When one N2 molecule in a-SiCN:H with 21 at.% H (modeled as Si46N32C26H28) (at the TS, bottleneck of one cell, d(center–nearest atom) = 1.21 Å in the unperturbed host, guest–host d_min = 1.93 Å for N···H) is calculated with r2SCAN+rVV10 (remark: the glass is a bond-switching model; for the intact gas, which may also react with the glass; the gas only turns or shifts at the saddle; the gas is partly an ion, which semilocal DFT favours), the Bader charge of the molecule is -0.32 e, the bond length in the molecule is 1.127 Å, the largest displacement of an atom of the glass is 2.08 Å and the strain energy of the glass is 2.02 eV.
We ran r2SCAN+rVV10 on one CO molecule in BPSG with an atomic ratio B:P:Si = 3:2:14 (modeled as Si28B6P4O75) (energetically preferred site in one glass model, centered 3.15 Å from the nearest atom of the unperturbed network, closest approach C–B at 2.90 Å, guest at rest) (remark: the glass is a bond-switching model) and found that its Bader charge of the molecule is 0.00 e, its bond length in the molecule is 1.135 Å, its largest displacement of an atom of the glass is 0.07 Å and its strain energy of the glass is 0.01 eV.
When one CH4 molecule in compacted amorphous SiO2 (energetically preferred site in one glass model, centered 2.45 Å from the nearest atom of the unperturbed network, closest approach H–O at 2.18 Å, guest at rest) is calculated with r2SCAN+rVV10 (remark: the glass is a bond-switching model), the Bader charge of the molecule is 0.01 e, the longest bond length in the molecule is 1.094 Å, the largest displacement of an atom of the glass is 0.39 Å and the strain energy of the glass is 0.24 eV.
We ran r2SCAN+rVV10 on one NH3 molecule in OSG (SiCOH) with one methyl group per three Si atoms (modeled as Si30C10O55H30) (energetically preferred site in one glass model, centered 2.28 Å from the nearest atom of the unperturbed network, closest approach N–Si at 2.06 Å, guest at rest) (remark: the glass is a bond-switching model) and found that its Bader charge of the molecule is 0.07 e, its longest bond length in the molecule is 1.023 Å, its largest displacement of an atom of the glass is 0.36 Å and its strain energy of the glass is 1.10 eV.
When one HCl molecule in hydrogenated amorphous carbon (a-C:H) with 36% H (modelled as C96H54) (at one cell's bottleneck, in a ring of 24 C atoms, centred 1.65 Å from the nearest atom of the undisturbed glass, closest contact H to C 1.62 Å, at the transition state) is calculated with r2SCAN+rVV10 (remark: the glass is a bond-switching model; for the intact gas, which may also react with the glass; a lower path may be missing), the Bader charge of the molecule is -0.12 e, the bond length in the molecule is 1.317 Å, the largest displacement of an atom of the glass is 0.82 Å and the strain energy of the glass is 0.89 eV.
We ran r2SCAN+rVV10 on one NH3 molecule in Si28B24N54C8H10 model of amorphous SiBCN with 8 at.% hydrogen (at one cell's bottleneck, in a ring of 4 Si, 5 B and 9 N atoms, centred 1.65 Å from the nearest atom of the undisturbed glass, closest contact N to H 1.84 Å, at the transition state) (remark: the glass is a bond-switching model; for the intact gas, which may also react with the glass; a lower path may be missing) and found that its Bader charge of the molecule is 0.00 e, its longest bond length in the molecule is 1.021 Å, its largest displacement of an atom of the glass is 0.48 Å and its strain energy of the glass is 0.22 eV.
We ran r2SCAN+rVV10 on one N2 molecule in amorphous Si:H at 10 at.% H concentration (cell composition H12Si108) (energetically preferred site in one glass model, centered 2.77 Å from the nearest atom of the unperturbed network, closest approach N–Si at 2.77 Å, guest at rest) (remark: a learned potential made the glass; for the intact gas, which may also react with the glass) and found that its Bader charge of the molecule is -0.20 e, its bond length in the molecule is 1.122 Å, its largest displacement of an atom of the glass is 0.15 Å and its strain energy of the glass is 0.09 eV.
When one triplet O2 molecule in organosilicate glass (SiCOH) with one methyl group to each Si (modelled as Si22C22O33H66) (at one cell's lowest site, centred 2.45 Å from the nearest atom of the undisturbed glass, closest contact O to H 2.72 Å, at rest) is calculated with r2SCAN+rVV10 (remark: the glass is a bond-switching model; the search can miss sites where the gas takes an electron or reacts), the Bader charge of the molecule is -0.03 e, the share of the free molecule's spin that stays on it is 0.99, the bond length in the molecule is 1.224 Å, the largest displacement of an atom of the glass is 0.28 Å and the strain energy of the glass is 0.02 eV.
When one NH3 molecule in non-crystalline Si4O5N2 (saddle point at the diffusion bottleneck in one simulation cell, ring of 6 Si + 1 N + 5 O, center 1.67 Å from the nearest unperturbed host atom, closest contact d(H–O) = 1.78 Å) is calculated with r2SCAN+rVV10 (remark: a learned potential made the glass), the Bader charge of the molecule is 0.00 e, the longest bond length in the molecule is 1.022 Å, the largest displacement of an atom of the glass is 0.72 Å and the strain energy of the glass is 1.66 eV.
When one N2 molecule in non-crystalline HfO2 (energetically preferred site in one glass model, centered 2.18 Å from the nearest atom of the unperturbed network, closest approach N–O at 2.34 Å, guest at rest) is calculated with r2SCAN+rVV10 (remark: a learned potential made the glass; for the intact gas, which may also react with the glass), the Bader charge of the molecule is -0.15 e, the bond length in the molecule is 1.116 Å, the largest displacement of an atom of the glass is 0.35 Å and the strain energy of the glass is 0.49 eV.
When one NO molecule in amorphous organosilicate dielectric (SiCOH) with a CH2 bridge fraction of 0.25 (model composition Si32C16O48H32) (energetically preferred site in one glass model, centered 3.08 Å from the nearest atom of the unperturbed network, closest approach N–O at 2.88 Å, guest at rest) is calculated with r2SCAN+rVV10 (remark: the glass is a bond-switching model; the search can miss sites where the gas takes an electron or reacts), the Bader charge of the molecule is -0.01 e, the share of the free molecule's spin that stays on it is 0.99, the bond length in the molecule is 1.167 Å, the largest displacement of an atom of the glass is 0.03 Å and the strain energy of the glass is 0.00 eV.
When one H2O molecule in SiCO glass without hydrogen (carbon content 9 at.%, represented by Si42C10O64) (energetically preferred site in one glass model, centered 2.61 Å from the nearest atom of the unperturbed network, closest approach H–O at 2.09 Å, guest at rest) is calculated with r2SCAN+rVV10 (remark: the glass is a bond-switching model; for the intact gas, which may also react with the glass), the Bader charge of the molecule is 0.00 e, the longest bond length in the molecule is 0.970 Å, the largest displacement of an atom of the glass is 0.11 Å and the strain energy of the glass is 0.09 eV.
When one NH3 molecule in amorphous SiO2 with one OH group to six Si (modelled as Si36O75H6) (at one cell's bottleneck, in a ring of 10 Si and 10 O atoms, centred 2.21 Å from the nearest atom of the undisturbed glass, closest contact H to O 2.02 Å, at the transition state) is calculated with r2SCAN+rVV10 (remark: the glass is a bond-switching model; a lower path may be missing), the Bader charge of the molecule is 0.02 e, the longest bond length in the molecule is 1.019 Å, the largest displacement of an atom of the glass is 1.28 Å, the strain energy of the glass is 0.52 eV and the strain energy that stays once the gas is removed is 0.04 eV.
We ran r2SCAN+rVV10 on one H2O molecule in hydrogenated amorphous silicon nitride (SiN:H) with 20% H (modelled as Si44N62H26) (at one cell's lowest site, centred 2.04 Å from the nearest atom of the undisturbed glass, closest contact O to H 1.95 Å, at rest) (remark: the glass is a bond-switching model; for the intact gas, which may also react with the glass) and found that its Bader charge of the molecule is -0.02 e, its longest bond length in the molecule is 0.979 Å, its largest displacement of an atom of the glass is 0.28 Å and its strain energy of the glass is 0.08 eV.
We ran r2SCAN+rVV10 on one Cl2 molecule in Si40O40N18C10H14 model of amorphous SiOCN with 11 at.% hydrogen (at one cell's bottleneck, in a ring of 8 Si, 1 C, 2 N and 5 O atoms, centred 2.14 Å from the nearest atom of the undisturbed glass, closest contact Cl to H 2.41 Å, at the transition state) (remark: the glass is a bond-switching model; for the intact gas, which may also react with the glass) and found that its Bader charge of the molecule is 0.01 e, its bond length in the molecule is 1.981 Å, its largest displacement of an atom of the glass is 0.22 Å and its strain energy of the glass is 0.27 eV.
When one CO molecule in p-OSG (SiCOH) with 2 CH3 per 3 Si (cell composition Si27C18O45H54) (at the TS, bottleneck of one cell, d(center–nearest atom) = 2.93 Å in the unperturbed host, guest–host d_min = 2.85 Å for C···H) is calculated with r2SCAN+rVV10 (remark: the glass is a bond-switching model; what the saddle joins is unconfirmed; a lower path may be missing; the top is approximate, as no saddle converged), the Bader charge of the molecule is -0.01 e, the bond length in the molecule is 1.136 Å, the largest displacement of an atom of the glass is 0.15 Å and the strain energy of the glass is 0.00 eV.
We ran r2SCAN+rVV10 on one H2 molecule in non-crystalline ZrO2 (at the top of the barrier for crossing a ring of 4 Zr and 4 O at one periodic cell's bottleneck, centred 1.55 Å from the nearest atom of the undisturbed structure, closest gas–glass contact H–O 1.33 Å) (remark: a learned potential made the glass; for the intact gas, which may also react with the glass) and found that its Bader charge of the molecule is -0.02 e, its bond length in the molecule is 0.829 Å, its largest displacement of an atom of the glass is 0.68 Å and its strain energy of the glass is 0.98 eV.
When one H2O molecule in non-crystalline Al3O3N (energetically preferred site in one glass model, centered 2.11 Å from the nearest atom of the unperturbed network, closest approach H–O at 1.58 Å, guest at rest) is calculated with r2SCAN+rVV10 (remark: a learned potential made the glass; for the intact gas, which may also react with the glass), the Bader charge of the molecule is -0.09 e, the longest bond length in the molecule is 1.010 Å, the largest displacement of an atom of the glass is 0.31 Å and the strain energy of the glass is 0.88 eV.
When one H2O molecule in P2O5-SiO2 glass with an atomic ratio Si:P of 8:1 (model composition Si32P4O74) (saddle point at the diffusion bottleneck in one simulation cell, ring of 9 Si + 2 P + 11 O, center 1.54 Å from the nearest unperturbed host atom, closest contact d(H–O) = 1.61 Å) is calculated with r2SCAN+rVV10 (remark: the glass is a bond-switching model), the Bader charge of the molecule is -0.01 e, the longest bond length in the molecule is 0.980 Å, the largest displacement of an atom of the glass is 1.01 Å and the strain energy of the glass is 0.59 eV.
We ran r2SCAN+rVV10 on one NH3 molecule in sp²-bonded a-BN (energetically preferred site in one glass model, centered 2.07 Å from the nearest atom of the unperturbed network, closest approach N–B at 1.62 Å, guest at rest) (remark: the glass is a bond-switching model; for the intact gas, which may also react with the glass) and found that its Bader charge of the molecule is 0.01 e, its longest bond length in the molecule is 1.033 Å, its largest displacement of an atom of the glass is 0.39 Å and its strain energy of the glass is 1.19 eV.